Simulation summary

Compound  Symmetry  System  Functional  Result
Mg₂AuInS₄  I4̄2m, no. 121  +3% (001) biaxial strain  HSE06  computed minimum direct band gap 2.208 eV; total energy per atom referenced to zero strain 6.956 meV per atom; average in-plane stress (σ_xx + σ_yy)/2 (tensile > 0) 1.590 GPa
AlInSi2S6  P312  -  mBJ  computed minimum direct band gap 3.117 eV
USbAsO₆  -  2D sheet  HISS  computed minimum direct band gap 4.644 eV
Zn4HgSeTe4  P1  -  HSE06  computed minimum direct band gap 1.588 eV
ScSbSe₃  P2₁/m, no. 11  -  DD-r²SCANH  computed minimum direct band gap 1.601 eV
Al₆Sn₅  R3̄c, no. 167  -  r²SCAN  computed minimum direct band gap 0.441 eV
Cs₂KYBr₆  Fm3̄m, no. 225  +1.2% (001) biaxial strain  GW (G0W0@HSE06)  computed minimum direct band gap 6.927 eV
ScOBr  Pmmn  -  rVV10  computed minimum direct band gap 3.253 eV